Formula & Space group & System & Theory & Remark & Result \\
\hline
HfO$_2$, tetragonal, S.G. P42/nmc, cation sites 12.5% Lu and 12.5% Ta & - & zero stress, one Hf$_{24}$Lu$_4$Ta$_4$O$_{64}$ special quasirandom structure (SQS) & r²SCAN+rVV10 & not checked against measurements; the tetragonal cell is distorted, and is tetragonal only on average & Hill bulk modulus 206 GPa; Hill shear modulus 62 GPa \\
Ba3Ge2N2 & P21/m & r2SCAN structure, axes b < a < c & r²SCAN + Boltzmann transport with a constant mean free path & this method missed its lab check; without dispersion, so weakly bound layers or chains may lie too far apart; a component's sign depends on the scattering that is assumed; so anisotropic that a polycrystal's value can lie far from the mean; numerically unsure, as it hardly conducts in one direction & ordinary weak-field Hall coefficient at 295 K (negative if electron-like) (averaged over directions) -6.31 ×10⁻¹⁰ m³/C \\
SiHCl(a) → SiH(a) + Cl(a) on the Si-terminated (110) face of Mo$_5$Si$_3$ & - & - & rev-vdW-DF2 & - & Si-Cl distance in the transition state (breaking bond) 2.83 Å; magnitude of the transition state's imaginary frequency (rigid slab) 138 cm-1; net Bader charge on the adsorbate in the transition state -0.55 e; zero-point correction to the forward barrier -0.03 eV \\
gas-phase dissociative electron attachment e⁻ + C2HF3 → CHF=CF + F⁻ & - & parent molecule: trifluoroethylene & CCSD(T)//ωB97X-D3(BJ) & not checked against measurements & thermochemical threshold energy at 0 K 2.11 eV \\
Ge & - & N$_\text{Ge}$–O$_\text{i}$ center, at the measured lattice, charge -1, atom: Ge with 1 O at 1.77 Å, 1 N at 1.90 Å and 2 Ge at 2.44 to 2.53 Å, 1.8 Å from the defect & DFT-r2SCAN & - & Bader charge of Ge (ground state) 1.07 e; change in the Bader charge of Ge (from the perfect crystal) 1.07 e \\
amorphous ZrO2 on amorphous Al2O3 & - & O atom (bonded to 1 Al at 1.88 Å and 2 Zr at 2.05 to 2.14 Å; 2.8 Å from the defect's centre; 1.7 Å into the amorphous ZrO2 from the interface) at an O vacancy (charge +2; 3.1 Å into the amorphous ZrO2 from the interface) in a stack & r²SCAN ΔSCF on HSE06 geometries & atoms' shifts narrowly missed their lab check; one small model of the interface; includes a wider rearrangement of the stack & core-level O 1s binding-energy shift (relative to the same atom without the defect) 0.77 eV \\
reaction 2 HfI$_4$(s) = Hf$_2$I$_8$(g) & - & chain structure, C2/c, Z = 4 (primitive cell) & PBE0-D4//rev-vdW-DF2 & the same calculation in rev-vdW-DF2 missed its lab check on differences between like compounds & static sublimation energy (no vibrations) 228.3 kJ/mol; sublimation enthalpy at 298 K 223.5 kJ/mol \\
loss of OH from CoO(OH) to give CoO in the gas phase & - & - & B2GP-PLYP-D3(BJ)//ωB97X-D3(BJ) & not checked against measurements; spin-contaminated & bond dissociation energy at 0 K 4.57 eV \\
one He atom on free-standing monolayer h-BN with a single N vacancy & - & the relaxed defect's two sides differ, and one is called the upper, in its physisorption well on the upper side & r²SCAN+rVV10 & - & net spin moment 1 μB \\
Cu(111)–Al(111) junction of two fcc metals & - & bottom-up sequence, lattice matching 9:7 (surface cells), largest strain 0.7%, in-plane rotation of close-packed rows 19° per successive crystal & DFT-r2SCAN & this method missed its lab check; an idealized interface & work of adhesion (between the lower Cu and the upper Al) 2.55 J/m² \\
reaction Ta(N(CH3)2)4(NH)* → Ta(N(CH3)2)4* + NH* on N-terminated ε-TaN(10-11) & - & - & optB88-vdW//rev-vdW-DF2 & this method puts whole depositions too far uphill & reaction energy (each species adsorbed separately) -0.52 eV \\
2-atom antimony cluster on the (111) surface of silicon, each top Si atom capped by one H & - & minimum-energy configuration found, non-reacted with the surface & r²SCAN+rVV10 & this method missed its lab check; rests on an intact structure that is metastable against reacting with the surface & binding energy per atom against isolated adatoms (positive if bound) 1.37 eV; energy to detach one atom as an isolated adatom 2.74 eV; binding energy per atom against free atoms (positive if bound) 1.52 eV \\
amorphous WO$_3$ with 4.1 OH/nm² (model of the native oxide on W) & - & acetic acid adsorbed, lateral cell area 1.46 nm², under 10 Pa of gas & transition-state theory on r²SCAN+rVV10 & not checked against measurements; one patch of a glass that a learned potential made & log10 of the equilibrium fractional coverage by the intact molecule, ignoring reactions (250 °C) -3.2 \\
low-density a-InGaZnO$_4$ model with ρ = 5.53 g·cm⁻³ & - & O atom (bonded to 2 Ga and 1 Zn; 3.69 Å from the defect) at interstitial H (charge -1; as H on metal; nearest metals Zn at 1.6 Å, Ga at 2.0 Å, Zn at 3.0 Å, Zn at 3.1 Å and In at 3.2 Å) & DFT-r2SCAN & not checked against measurements; a learned potential made the glass; usually not the lowest form at this charge; without the cell's charged background, about 0.2 eV higher per unit of positive charge; with the core hole its sign may differ & initial-state O 1s binding-energy shift (relative to its element's mean in the defect-free film) -0.18 eV; initial-state O 1s binding-energy shift (relative to the same atom without the defect) -0.17 eV \\
surface reaction CH$_3$CHCH* → CH$_2$CHCH* + H* on the Si-terminated IrSi(011) surface (axes b < a < c) & - & - & RPBE//rev-vdW-DF2 & not checked against measurements & reaction energy (each species adsorbed separately) -0.04 eV \\
isolated cobalt adatom on a two-layer pseudomorphic cobalt film on the (100) surface of copper & - & - & transition-state theory on r²SCAN+rVV10 with PBEsol's prefactor & not checked against measurements; the added element's arrangement is assumed & rate per path of hopping in the easiest direction (25 °C) 0.47 s⁻¹; rate per path of hopping in the easiest direction (100 °C) 180 s⁻¹; rate per path of hopping in the easiest direction (250 °C) 160000 s⁻¹; rate per path of hopping in the easiest direction (400 °C) 7.2e+06 s⁻¹ \\